We ran r2SCAN meta-GGA on an O atom (bonded to 1 Ga and 3 Zn; 3.14 Å from the defect) at interstitial H (charge +1; as a hydroxyl; nearest metals Ga at 2.5 Å, Ga at 2.6 Å, In at 2.6 Å, Ga at 2.9 Å and Zn at 3.1 Å) in amorphous InGaZnO4 (remark: not checked against measurements; a learned potential made the glass; without the cell's charged background, about 0.2 eV higher per unit of positive charge; with the core hole its sign may differ) and found that its initial-state oxygen 1s core-electron binding energy minus its mean value in the film without defects is 0.50 eV and its initial-state O 1s core-level shift (CLS) from the same atom's binding energy in the pristine structure is 0.03 eV.